Q: What does DFT-HSE06 give for Si-site Mn (Mn_Si) in β-Si3N4 (charge 0, spin 3/2, about Cs symmetry, nucleus: N with 2 Si at 1.75 Å and 1 Mn at 1.80 Å, 1.8 Å from the atom with the most spin)?
A: The ¹⁴N isotropic hyperfine coupling constant is -6.00 MHz, the nitrogen-14 anisotropic hyperfine parameter (A∥ − a)/2 is -1.10 MHz, the ¹⁴N nuclear quadrupole coupling constant is -1.77 MHz, the EFG asymmetry parameter η is 0.54, the net unpaired spin inside the atomic Voronoi polyhedron is -0.028 electrons and the s-orbital spin population in the atom's PAW sphere is -0.007 electrons.

Task: estimate the rev-vdW-DF2 result for the reaction CHNH* → CNH* + H* on Ir(111).
Answer: length of the breaking C-H bond in the transition state 1.38 Å, TS imaginary mode frequency with a frozen slab (absolute value) 514 cm^-1, net Bader charge of the adsorbate at the transition state -0.36 e and E_ZPE(TS) − E_ZPE(IS) -0.16 eV

Task: estimate the DFT-r2SCAN result for an In atom (with a share of the trapped electrons; neighbours O at 2.08, 2.11 and 2.14 Å; nearest metal In at 2.76 Å; 1.56 Å from the defect) at an O vacancy holding one H (charge -1; as H on metal; the missing O was bonded to 2 In and 1 Zn; nearest metals In at 1.6 Å, In at 2.1 Å, In at 2.2 Å, Zn at 2.6 Å and Zn at 3.1 Å) in a-InGaZnO (In:Ga:Zn = 3:1:1) (remark: such values missed their lab check, which had only other elements; a learned potential made the glass; it may ionize in a larger cell; metals trap two of the electrons, and in HSE06 such forms are almost never as stable as charge +1).
Answer: ¹¹⁵In quadrupolar coupling constant C_Q 284 MHz and EFG asymmetry parameter η 0.70

Task: estimate the r2SCAN with semicore states result for an In atom (bonded to 6 O at 2.12 to 2.32 Å) in amorphous In-Ga-Zn oxide (In:Ga:Zn = 10:1:1) (defect-free, quenched sample 4) (remark: such values missed their lab check, which had only other elements; a learned potential made the glass).
Answer: ¹¹⁵In quadrupolar coupling constant C_Q -105 MHz

Q: What does DFT-HSE06 give for interstitial O near the a-HfO2/a-In3GaZn2O8 interface (0.9 Å into the amorphous HfO2 from interface 1, bonded to 2 Hf + 1 O at charge +1, bonded to 1 Hf + 1 In + 1 Zn at charge -2, Fermi level at the VBM of amorphous In3GaZn2O8, against O2 molecules) (remark: one site in one model; not checked against measurements)?
A: The formation energy for a defect charge of +1 is -0.40 eV, the formation energy for a defect charge of 0 is 0.71 eV, the formation energy for a defect charge of -1 is 2.69 eV and the formation energy for a defect charge of -2 is 3.90 eV.

Q: What does DFT-r2SCAN give for YAu2Si2 in I4/mmm (remark: not checked against measurements)?
A: The square of the intraband plasma energy along the a axis is 25.4 eV² and the ħ²ω_p² (Drude, E ∥ c) is 24.9 eV².

Q: What does rev-vdW-DF2 give for substitutional W on one Sc site 2.6 Å below the Sc-terminated ScSi(010) surface (axes c < a < b) (remark: this method missed its lab check on pure metals; run without spin, though it may be magnetic)?
A: The substitution energy of W for Sc relative to bulk W and bulk Sc is 2.20 eV.

Q: What does HSE06 on r2SCAN geometries give for a Zn atom (neighbours O at 1.94, 1.96, 2.01 and 2.17 Å; H at 1.83 Å; nearest metal Zn at 2.67 Å; 1.83 Å from the defect) at interstitial H (charge 0; as H on metal; nearest metals Zn at 1.8 Å, Zn at 1.8 Å, Ga at 2.5 Å, Zn at 2.9 Å and Zn at 3.0 Å) in a-InGaZnO (In:Ga:Zn = 1:1:2) (remark: a learned potential made the glass; the structure isn't a minimum in HSE06; the isotropic part lacks core polarization; this form is never the stable one in HSE06)?
A: The A_iso(⁶⁷Zn) is -57.5 MHz, the smallest-magnitude ⁶⁷Zn A-tensor principal component is -44.9 MHz, the ⁶⁷Zn hyperfine principal value (intermediate in magnitude) is -58.4 MHz and the ⁶⁷Zn hyperfine principal value (largest in magnitude) is -69.3 MHz.

Q: What does r2SCAN+rVV10 give for AlMe2Cl adsorbed on bare Ge(100), with buckled dimers (p(2×2)) (coverage 0.78 per nm², intact) (remark: at best metastable, as a reacted form is lower in r2SCAN+rVV10)?
A: The net Bader charge of the adsorbate is 0.06 e and the E_vac(after adsorption) − E_vac(before adsorption) is 0.09 eV.

Task: estimate the ωB97X-D3(BJ) result for gaseous W(CO)4(CNMe) (name: tetracarbonyl(methyl isocyanide)tungsten).
Answer: vibrational zero-point energy 2.206 eV

Q: What does r2SCAN+rVV10 give for OH-terminated a-SiO2 (rearranged) after substitution of F for 2.8 OH per nm² (in-plane supercell area: 1.45 nm2) (remark: one patch of a glass that a learned potential made)?
A: The mean net atomic charge (Bader) before modification, surface Si that gains 1 added F neighbours is 3.35 e, the mean atoms-in-molecules (AIM) Bader charge after the modification for surface Si having 1 added F in its coordination shell is 3.37 e, the pre-modification average Si–O back-bond distance (bonds that remain unbroken) at surface Si sites that bind 1 added F is 1.628 Å and the post-modification average Si–O back-bond distance (unbroken bonds) at surface Si sites with 1 added F is 1.618 Å.

Q: What does DFT-r2SCAN give for a substitutional nitrogen impurity (N_O) in amorphous In-Ga-Zn-O of composition In:Ga:Zn = 1:1:4 (O site originally coordinated by Ga (1.82 Å) and two Zn (1.89 and 1.92 Å)) (remark: a learned potential made the glass; not checked against measurements, and a related check on crystals missed; one site in one model; in a larger cell the conduction band may take its electrons)?
A: The reaction energy for filling the oxygen vacancy with ½N2 (charge state 0 → -1, Fermi level at the CBM, negative if favorable) is 0.78 eV and the reaction energy for filling the oxygen vacancy with ½N2 (charge state +2 → -1, Fermi level at the CBM, negative if favorable) is 0.64 eV.

Task: estimate the binary-encounter-Bethe (BEB) theory on Hartree-Fock orbitals with an ωB97M-V threshold result for gaseous CoBr(CO)3 (name: bromotricarbonylcobalt) (remark: not checked against measurements; Hartree-Fock's electronic state may differ from DFT's; a ground state's spin is unsure).
Answer: maximum total electron ionization cross section σ_max 13.7 Å² and electron energy at the peak of the ionisation cross section 88 eV

Q: What does B2GP-PLYP-D3(BJ)//ωB97X-D3(BJ) give for gaseous ZrCpBr2 (name: dibromo(cyclopentadienyl)zirconium) (remark: not checked against measurements; a ground state's spin is unsure)?
A: The electron affinity E(optimized neutral) − E(optimized anion) is 1.02 eV and the VDE (anion) is 1.20 eV.

Q: What does rev-vdW-DF2 give for the reaction cyclo[CH2CH2CH2CHCH]* → cyclo[CH2CH2CHCHCH]* + H* on Al-terminated RuAl(100)?
A: The length of the breaking C-H bond in the transition state is 1.84 Å, the TS imaginary mode frequency with a frozen slab (absolute value) is 498 cm^-1, the net Bader charge of the adsorbate at the transition state is -1.59 e and the E_ZPE(TS) − E_ZPE(IS) is -0.15 eV.

Task: estimate the r2SCAN-D4/SMD//B3LYP-D4 result for the Si-O bond-breaking step in wet etching of Zr silicate by aqueous HF plus H3O⁺ (cluster model Si(OH)3-OZr(OH)3) (associative reaction path, 1 M etchant as a preformed complex, 3 added explicit waters) (remark: this method missed its lab check; includes the metal's uptake of water; the metal may hold too few waters; forms with a further bridge, which can be much lower, were left out).
Answer: Gibbs free energy change from the separated reactants to the product complex at 25 °C -63.5 kJ mol⁻¹

Task: estimate the DFT-r2SCAN result for CaAg2Ge2 in I4/mmm (remark: not checked against measurements).
Answer: square of the intraband plasma energy along the a axis 24.4 eV² and ħ²ω_p² (Drude, E ∥ c) 38.9 eV²

Task: estimate the r2SCAN+rVV10 result for t-phase Hf0.5Zr0.5O2 (P42/nmc) with 12.5% Sm (cation-site basis) and 3.12% compensating O vacancies (O-site basis) (no applied stress, one SQS realization with cell contents Hf14Zr14Sm4O62) (remark: not checked against measurements; the tetragonal cell is distorted, and is tetragonal only on average; nearer to cubic than to tetragonal).
Answer: ⟨ε∞⟩ 4.84

Q: What does DFT-PBEsol give for RuAl2 in I4/mmm?
A: The cell parameter a is 3.122 Å and the c lattice constant is 8.419 Å.

Task: estimate the DFT-r2SCAN result for LaAl in Cmcm (crystal structure from r²SCAN, lattice constants ordered c < b < a).
Answer: resistivity–mean free path product for transport along a, constant-λ approximation 53.8 ×10⁻¹⁶ Ω m², product of bulk resistivity and electron mean free path for current along b, with constant mean free path 35.8 ×10⁻¹⁶ Ω m², resistivity–mean free path product for transport along c, constant-λ approximation 25.7 ×10⁻¹⁶ Ω m² and ρλ product (constant mean free path, from the direction-averaged conductivity) 35.1 ×10⁻¹⁶ Ω m²

Q: What does DFT (LDA) give for Cd-substituted wurtzite ZnO (25% cation-site substitution) ((0001) film, -1% biaxial strain, one Zn36Cd12O48 SQS) (remark: the same calculation in HSE06 missed its lab check)?
A: The theoretical E_gap (counting any defect levels) is 0.3 eV.

Q: What does B2GP-PLYP-D3(BJ)//ωB97X-D3(BJ) give for CI⁺ formation from gas-phase CI2 (e⁻ + CI2 → CI⁺ + I + 2e⁻) (remark: this method's mean absolute error is over its lab check's limit)?
A: The thermodynamic threshold energy at 0 K is 10.55 eV.

Task: estimate the r2SCAN with HSE06 band edges result for Y-site Sb (Sb_Y) in YAl3N4 in Cm (atomically ordered alloy, each species in equilibrium with its pure elemental phase) (remark: not checked against measurements).
Answer: midgap formation energy 3.43 eV and favoured charge state with the Fermi energy at the middle of the band gap 2 e

Q: What does transition-state theory on rev-vdW-DF2//r2SCAN+rVV10 give for the reaction [C5H14NSi]* + HfCp2Cl2 → Cl* + [C5H14NSi]Hf(C5H5)2Cl* (HfCp2Cl2 = dichlorobis(cyclopentadienyl)hafnium) at a full inhibitor layer of (dimethylamino)trimethylsilane (bound by SiMe3(NMe2) → SiC5H14N* + ½ H2; 1.9 per nm²) on bare (0001) face of ruthenium (surface cell area 1.57 nm², p = 10 Pa) (remark: not checked against measurements; an unconfirmed saddle; the product can fall back, so it assumes a further step that takes 1 s; with estimated vibrations)?
A: The log10 of the net rate per site in s⁻¹ at 150 °C, ignoring competing reactions is -16.1, the log10 of the net rate per site in s⁻¹ at 250 °C, ignoring competing reactions is -15.8 and the log10 of the net rate per site in s⁻¹ at 350 °C, ignoring competing reactions is -15.5.

Q: What does DFT-r2SCAN give for an O atom (bonded to 2 Ga and 1 Zn; 3.17 Å from the defect) at interstitial H (charge -1; as a hydroxyl; nearest metals Ga at 2.5 Å, Ga at 2.6 Å, Ga at 2.6 Å, In at 2.7 Å and Ga at 3.4 Å) in amorphous In-Ga-Zn oxide (In:Ga:Zn = 1:2:1) (remark: such values missed their lab check; a learned potential made the glass; metals trap two of the electrons, and in HSE06 such forms are almost never as stable as charge +1; includes a lasting rearrangement of the glass)?
A: The ¹⁷O quadrupolar coupling constant C_Q is 4.15 MHz and the EFG asymmetry parameter η is 0.46.

Q: What does DFT-PBEsol give for the Σ5 (310)[001] symmetric tilt grain boundary in fcc Ag (pulled along its normal at 0 K with the lateral lattice held, 40-site bicrystal 4.1 Å across at its narrowest with boundaries 13 Å apart, 450 eV cutoff, strain counted from the clean bicrystal's length, tension positive)?
A: The normal stress σ at a strain of 14.25% is 11.1 GPa.

Task: estimate the HSE06 on r2SCAN+rVV10 geometries result for wurtzite AlN with 16.7% Zn and 16.7% Zr on the cation sublattice ((0001) film, +3% biaxial strain, one Al32Zn8Zr8N48 SQS) (remark: this method missed its lab check).
Answer: theoretical E_gap (counting any defect levels) 2.9 eV

Task: estimate the ωB97X-D3(BJ) result for gaseous SnH3F⁻ (doublet, anion of: fluorotrihydridotin).
Answer: highest Hirshfeld atomic spin density on any H atom 0.18 and Hirshfeld spin population ρ_spin(F) 0.13

Task: estimate the DFT-r2SCAN result for YAg2 in I4/mmm.
Answer: cell parameter a 3.716 Å and c lattice constant 9.226 Å
When it is measured, a = 3.701, c = 9.201 Å (MoSi2 type).

Task: estimate the rev-vdW-DF2 result for the reaction Sc(acac)3* + H* → Sc(acac)2* + Hacac* on Al/Sc-terminated Al3Sc(111) (Hacac: acetylacetone (enol), acac: acetylacetonate) (remark: this method puts whole depositions too far uphill).
Answer: reaction energy with each species adsorbed separately 1.20 eV

Q: What does r2SCAN+rVV10 give for an antiparallel-stacked SnSe2 bilayer (interlayer sliding, AbC AcB → AbC BaC) (2 GPa pressure applied perpendicular to the layers, first letter is the lowest site, anion sites in capitals) (remark: not checked against measurements)?
A: The FK-model line energy of a shear stacking boundary is 1.069 eV/nm, the line energy of a tensile domain wall in the Frenkel-Kontorova model is 1.739 eV/nm and the tensile domain wall width (Frenkel-Kontorova model) is 4.05 nm.

Q: What does rev-vdW-DF2//r2SCAN+rVV10 give for O-covered TiN(100) at a coverage of 8.4 O atoms/nm², starting from the clean surface (in-plane supercell area: 0.71 nm2) (remark: a rebuilt layer, which a real surface needn't reach; the slab may be too thin)?
A: The work function is 5.58 eV and the ΔWF vs. unmodified surface is 2.39 eV.